DFT results

Formula	System	Theory	Remark	Harmonic normal-mode frequency [cm^-1]
alpha-cristobalite SiO2 (101) surface carrying 4.9 × 10¹⁴ single silanols/cm²	loss peak (mostly the O-H stretch of weakly hydrogen-bonded OH bonded to Si) in the infrared difference spectrum (after less before, reacting groups only, field normal to the surface, 20 cm-1 line width) of the step O-MoCl4* + H2O → O-MoCl3(OH)* + HCl (earlier: MoCl5 binds at O-H and loses Cl as HCl), simulation cell of 1.6 nm²	r2SCAN+rVV10	such values missed their lab check in r2SCAN+rVV10; the product may have lower forms	3696